DFT results

compound & symmetry & case & functional & heat of formation [eV atom⁻¹] & lab value \\
\hline
monoclinic C$_{6}$H$_{8}$N$_{4}$ & P2$_{1}$/c, #14 & - & r²SCAN & -0.1 & - \\
rhombohedral HfMgSc$_{2}$ & R-3m, #166 & - & r²SCAN & 0.0 & - \\
monoclinic S$_{7}$Tm$_{5}$ & C2/m, #12 & - & r²SCAN & -2.4 & - \\
rhombohedral MnNi$_{3}$ScZr & R3m, #160 & - & r²SCAN & -0.4 & - \\
orthorhombic Bi$_{3}$Hg$_{3}$Pu$_{2}$ & Pmmm, #47 & - & r²SCAN & -0.4 & - \\
Ge23O44(CO4) & C2 & - & r²SCANh & -1.7 & - \\
orthorhombic BaLa$_{2}$O$_{4}$ & Pnma, #62 & - & r²SCAN & -3.4 & - \\
RbLaCdS3 & Cmcm & - & r²SCAN+rVV10 & -1.7 & - \\
KTl & P63/mmc & - & optB86b-vdW & -0.1 & KTl (Cmce): formation enthalpy = -13.5 kcal/mol (298 K) \\
Er2Rh12Ge7 & P-6 & - & r²SCAN & -0.8 & - \\
monoclinic La$_{4}$O$_{12}$ThTi$_{2}$ & C2/m, #12 & no spin & r²SCAN & -3.7 & - \\
orthorhombic BT2 & Pnma, #62 & - & HSE06 & -3.3 & - \\
monoclinic AgAsGa$_{2}$Se$_{2}$ & Cc, #9 & - & r²SCAN+rVV10 & -0.4 & - \\
GeAs & C2/m & - & r²SCAN & -0.1 & - \\
hexagonal BeBi$_{2}$Hf$_{6}$ & P-62m, #189 & - & r²SCAN & -0.3 & - \\
monoclinic B$_{2}$BaMnO$_{5}$ & P2$_{1}$/c, #14 & - & r²SCAN & -2.7 & - \\
L-SbOF & Pnma & - & r²SCAN+rVV10 & -1.9 & - \\
monoclinic MoO$_{7}$Te$_{2}$ & P2$_{1}$/c, #14 & - & HSE06 & -1.3 & - \\
hexagonal N$_{2}$SnTi$_{3}$ & P6$_{3}$/mmc, #194 & - & r²SCAN & -1.4 & - \\
rhombohedral Br$_{4}$ORb$_{6}$ & R-3c, #167 & - & r²SCAN+rVV10 & -1.8 & - \\
Hf2TiN3 & I4/mmm & - & GGA-PBEsol & -1.9 & - \\
CsCl-type IrTm & - & - & r²SCAN & -1.0 & - \\
orthorhombic O$_{16}$Sn$_{7}$Ti & Pmmm, #47 & - & r²SCAN+rVV10 & -2.1 & - \\
monoclinic Cd$_{8}$GeSb$_{15}$Si$_{8}$ & C2, #5 & - & HSEsol & 0.1 & - \\